First-principles data

Compound & Symmetry & Theory & Electronic contribution to the dielectric constant & Refractive index & Birefringence & Normal-incidence reflectivity from ε$_∞$ & Optical polarizability [Å³ per formula unit] \\
\hline
orthorhombic sodium palladium sulfide Na$_2$PdS$_2$ & No. 36 & DFT-HSE06 & 5.57 & 2.36 & 0.852 & 0.164 & 14.4 \\